{"compound": "H-terminated Si(110) (one H per surface Si atom)", "system": "etch step (*Si)(*SiH)2Si• + NF3(g) → (*Si)(*SiH)2SiF + NF2(g) (the dangling bond taking F from NF3), supercell cross-section 1.25 nm²", "method": "HSE06-D3(BJ)//r2SCAN+rVV10 with a CCSD(T) cluster correction", "remark": "this method missed its lab check on barriers; semilocal DFT tends to lower or remove radicals' barriers", "forward barrier from the adsorbed state [eV]": 0.31, "transition-state energy minus the sum of the isolated reactant energies [eV]": 0.22, "transition-state energy relative to the adsorbed products [eV]": 3.64, "ΔE_overall (maximum of later-state minus earlier-state energy, incl. desorption) [eV]": 0.31}
{"compound": "otherwise chlorine-terminated Ge(001) 2x1 surface", "system": "reaction SnCl4(g) → SnCl3* + Cl* (dissociative adsorption) at the two atoms of one dimer (bare Ge and bare Ge), periodic surface cell, 2.56 nm²", "method": "RPBE//r2SCAN+rVV10", "remark": "r2SCAN+rVV10 missed its lab check on barriers", "Ea (relative to the adsorbed state) [eV]": 0.30, "ΔE‡ measured from the infinitely separated reactants [eV]": 0.55, "Ea,rev (largest minimum-to-saddle rise) [eV]": 0.87, "max(Ej − Ei) over all states i and later states j of the reaction path [eV]": 0.55}
{"compound": "OH-terminated α-cristobalite SiO₂(101) with 4.9 OH nm⁻² as single silanols", "system": "reaction La-O-H* + ZnEt2 → La-O-ZnEt* + C2H6 (next cycle's ligand exchange; following O-H* + LaCp3 → O-La(C5H5)2* + CpH and then O-La(C5H5)2* + H2O → O-La(C5H5)(OH)* + CpH and then O-La(C5H5)(OH)* + H2O → O-La(OH)2* + CpH; the grafted La is bonded to two O and two OH of the surface), slab area 1.63 nm² per cell", "method": "RPBE//r2SCAN+rVV10", "remark": "r2SCAN+rVV10 missed its lab check on barriers; a higher saddle may lie on the way; other bonds change too; the starting surface has a lower form", "forward barrier from the adsorbed state [eV]": 0.08}
{"compound": "β-Si₃N₄(0001) functionalized with 6.0 NH₂ and 6.0 NH per square nanometer", "system": "reaction N-SiH2Me* + NH3 → N-SiHMe(NH2)* + H2 (co-reactant's ligand exchange; following N-H* + SiH3Me → N-SiH2Me* + H2; the grafted Si is bonded to one NH of the surface), slab area 1.50 nm² per cell", "method": "rev-vdW-DF2//r2SCAN+rVV10", "remark": "r2SCAN+rVV10 missed its lab check on barriers", "forward barrier from the adsorbed state [eV]": 1.50, "energy of the activated complex with the isolated reactants taken as zero [eV]": 1.24, "transition-state energy relative to the adsorbed products [eV]": 1.74, "effective activation barrier E_eff (maximum height of any state above any preceding state, desorption included) [eV]": 1.50}